DFT results

According to TASK, interstitial O near the interface of amorphous HfO2 on amorphous InGaZnO4 (3.9 Å into the amorphous HfO2 from interface 1, bonded to 3 Hf + 1 O at charge +2, bonded to 3 Hf at charge -2) (remark: one site in one model; a metastable level in HSE06; the glass itself may hold the carrier; includes a wider rearrangement of the stack; the defect moves or rebonds away from this site; not converged with the cell's size; its depth differs with its charge; the same calculation in HSE06 missed its lab check) has a transition level above valence band of amorphous InGaZnO4 (0/-2) of 1.51 eV. At the HISS level, an O vacancy with added H near the interface of amorphous SiO2 on amorphous InGaZnO4 (5.6 Å into the amorphous SiO2 from interface 1) (remark: one site in one model; a metastable level in HSE06; the passivant doesn't stay bonded at the defect; its depth differs with its charge; the same calculation in HSE06 missed its lab check) shows a transition level above valence band of amorphous InGaZnO4 (+2/+1) of 1.54 eV. At the TASK level, V_O with added S near the a-Al2O3/a-InGaZnO4 interface (0.4 Å from interface 2 on the amorphous Al2O3 side) (remark: one site in one model; the glass itself may hold the carrier; includes a wider rearrangement of the stack; the same calculation in HSE06 missed its lab check) shows a transition level above valence band of amorphous InGaZnO4 (+2/0) of 1.70 eV.